When Ni at the (21-31) twin interface of hcp Ru (replacing Ru at the most compressed boundary site, coverage of one solute atom per 0.93 nm²) is calculated with r²SCAN (remark: this method missed its lab check), the segregation energy relative to a substitutional site in bulk Ru (negative = favorable segregation) is -0.34 eV.